Simulation summary

crystal; case; theory; remark; out-of-plane polar cation–anion displacement in cation layer 2 [Å]; out-of-plane polar cation–anion displacement in cation layer 3 [Å]; out-of-plane polar cation–anion displacement in cation layer 4 [Å]; out-of-plane polar cation–anion displacement in cation layer 5 [Å]; out-of-plane polar cation–anion displacement in cation layer 6 [Å]; out-of-plane polar cation–anion displacement in cation layer 7 [Å]
ferroelectric o-phase (Pca21) Hf0.5Zr0.5O2 (001) layer between two grounded O-terminated IrO2 (100) contacts; 8 cation planes thick, ordered alloy, rutile IrO2 strained to fit the film, abrupt single-domain model, polarization counted from cubic fluorite, with 1/2 N added for each outermost cation at its top interface, polarized toward the top interface, planes counted from the interface that the polarization points away from; r2SCAN+rVV10; not checked against measurements; 0.21; 0.25; 0.25; 0.25; 0.26; 0.21
ferroelectric o-phase (Pca21) ZrO2 (001) layer between two grounded O-terminated IrO2 (100) contacts; 8 cation planes thick, rutile IrO2 strained to fit the film, single domain, polarization counted from cubic fluorite, polarized from bottom to top, with one O moved from the film's outermost layer into the electrode at the bottom interface, one per 80 Å², neutral cell, planes counted from the interface that the polarization points away from; r2SCAN+rVV10; "not checked against measurements; an electrode reconstructed; the film didn't stay uniform, so its phase and any polarization are only the starting ones"; 0.00; 0.03; 0.03; 0.03; 0.03; 0.08